LAK ΔSCF on r²SCAN geometries run on HfO2 (monoclinic, (010) orientation) between TiN(001) electrode layers, Ti atom (bonded to 1 H at 1.92 Å and 5 N at 2.01 to 2.14 Å; bonded to the added H; in the electrode's outer plane) at H on O's site (1.8 Å into the monoclinic HfO2(010) from the electrode's outer plane) in a stack (remark: atoms' shifts narrowly missed their lab check; one small model of the interface; the stack has a lower, rebuilt form) finished: change in the same atom's Ti 2p binding energy on introducing the defect = -0.32 eV
LAK ΔSCF on r²SCAN geometries run on TiN(001)/m-ZrO2(010)/TiN(001) (+5.5 O/nm²), Ti atom (bonded to 1 O at 1.98 Å and 5 N at 2.09 to 2.14 Å; 2.2 Å from the defect's centre; in the electrode's outer plane) at an O vacancy (2.0 Å into the monoclinic ZrO2(010) from the electrode's outer plane) in a stack (remark: atoms' shifts narrowly missed their lab check; one small model of the interface; includes a wider rearrangement of the stack; atoms move off their sites; the defect has rebonded away from its first site) finished: change in the same atom's Ti 2p binding energy on introducing the defect = -0.54 eV
PBEsol ΔSCF on r²SCAN geometries run on amorphous layers of HfO2 and SiO2 between TiN(001) contacts with 1.7 × 10¹⁴ cm⁻² of additional oxygen, Ti atom (bonded to 1 O at 2.02 Å and 5 N at 2.03 to 2.22 Å; bonded to the added O; in the electrode's outer plane against the amorphous HfO2) at interstitial O (2.0 Å into the amorphous HfO2 from the electrode's outer plane) in a stack (remark: atoms' shifts narrowly missed their lab check; one small model of the interface; includes a wider rearrangement of the stack; atoms move off their sites) finished: change in the same atom's Ti 2p binding energy on introducing the defect = 0.44 eV, Ti 2p binding-energy shift excluding final-state screening, vs. the same atom with no defect = 0.41 eV, final-state term of ΔE_B(Ti 2p) relative to the same atom in the defect-free model = 0.03 eV
r²SCAN ΔSCF run on anatase (titanium dioxide), titanium-site germanium, charge 0, atom: Ti with 6 O at 1.91 to 2.03 Å, 3.0 Å from the defect (remark: such values missed their lab check, which had only other elements) finished: Ti 2p XPS chemical shift relative to the defect-free host = -0.04 eV, initial-state Ti 2p binding-energy shift with respect to the pristine crystal = -0.03 eV, core-hole screening component of the titanium 2p XPS chemical shift vs. the defect-free crystal = -0.01 eV
LAK ΔSCF on r²SCAN geometries run on monoclinic HfO2(001) film with Ti3AlC(001) top and bottom electrodes, Ti atom (bonded to 1 C at 2.13 Å, 1 O at 2.41 Å and 4 Al at 2.76 to 3.10 Å; bonded to the added O; in the electrode's outer plane) at interstitial O (2.1 Å into the monoclinic HfO2(001) from the electrode's outer plane) in a stack (remark: atoms' shifts narrowly missed their lab check; one small model of the interface; includes a wider rearrangement of the stack; the stack's own moments are left out) finished: change in the same atom's Ti 2p binding energy on introducing the defect = -0.02 eV
r²SCAN ΔSCF run on TiN(001)/amorphous Al2O3/TiN(001) with an excess of 5.2 O atoms nm⁻², Ti atom (bonded to 6 O at 1.89 to 2.21 Å and 1 N at 2.16 Å; bonded to the added O; 2.0 Å into the amorphous Al2O3 from the electrode's outer plane) at interstitial O (2.1 Å into the amorphous Al2O3 from the electrode's outer plane) in a stack (remark: atoms' shifts narrowly missed their lab check; one small model of the interface; the stack has a lower, rebuilt form; includes a wider rearrangement of the stack; atoms move off their sites; a final state screened by an electron from the metal, up to 1 eV under the poorly screened one) finished: change in the same atom's Ti 2p binding energy on introducing the defect = 0.58 eV
r²SCAN ΔSCF run on TiN(111)/orthorhombic Hf0.5Zr0.5O2/TiN(111) stack with 5.6 additional O atoms per nm², Ti atom (bonded to 1 H at 1.74 Å and 5 N at 2.14 to 2.20 Å; bonded to the added H; 2.3 Å into the electrode from the electrode's outer plane that the polarization points towards) at interstitial H (2.6 Å into the electrode from the electrode's outer plane that the polarization points towards) in a stack (remark: atoms' shifts narrowly missed their lab check; one small model of the interface; the oxide has a head-to-head domain wall) finished: change in the same atom's Ti 2p binding energy on introducing the defect = -0.05 eV